Computed values

According to DFT-r2SCAN, tetragonal Cu2NiAl [P4/mmm] has a formation energy per atom of -0.3 eV per atom. According to r²SCAN+rVV10, cubic calcium difluoride has a density of 3.27 g cm⁻³, an energy relative to the most stable decomposition products of -1353 meV/atom and an E_coh per atom of 5.61 eV per atom. When CaF2 (Fm-3m) is measured, the density is 3.2 g/cm³ (fluorite) and the cohesive energy is 5.348 eV per atom. According to DFT-r2SCAN, rhombohedral Hf3NbC4 [R-3m] has a density of 11.56 g cm⁻³, an energy relative to the most stable decomposition products of 5 meV/atom, an E_coh per atom of 7.98 eV per atom and a total density of states (TDOS) at E_F of 0.23 per eV per atom. According to DFT-r2SCAN, orthorhombic Ge2Si [Imma] has a magnetic moment of 0.0 μB per atom.